DFT results

[r²SCAN] Sn2PdLi2 in I4_1/amd, No. 141: CIELAB a* − b* = 2